First-principles data

r²SCAN+rVV10 gives SrPbBr₂Cl₂ (P-4m2, #115) a V/N of 30.6 Å3/atom. hybrid DFT (HSE06) predicts that CaFe2As2 (P-3m1) (remark: not the ground state; doubtful) has a V/N of 20.6 Å3/atom. rMS-RPBEl predicts that Ti₂IrRh (Fm-3m, #225) has a N(E) within ~0.2 eV of EF of 1.271 states/eV per atom and a Fermi velocity averaged over the Fermi surface of 3.381 10⁵ m/s. rVV10 predicts that CdSiS3 (R-3) (remark: without LO-TO splitting) has a highest phonon wavenumber at q = 0 (without LO–TO splitting) of 420 cm^-1. hybrid DFT (HSE06) gives Ti₂W₃C₂N₃ (P3m1, #156) a N(E) within ~0.2 eV of EF of 0.207 states/eV per atom, a spin polarization ratio near the Fermi energy of -69.39 % and a maximum local spin moment of 0.513 μ_B. DFT (r2SCAN) predicts that ordered Mg₀.₄Cd₀.₂Zn₀.₄S (I-4m2, #119) has an electron band mass of 0.24 m0. OFR2 gives CsVOBrCl₃ (P1, #1) (-1% isotropic strain within the (100) plane) a V/N of 26.9 Å3/atom. MACE-MPA-0 (machine-learned potential) gives AgSn₂ (R-3m, #166) (remark: doubtful: it relaxed to a cell whose proportions differ from the given one's by over 8%; without LO-TO splitting) a highest phonon wavenumber at q = 0 (without LO–TO splitting) of 104 cm^-1.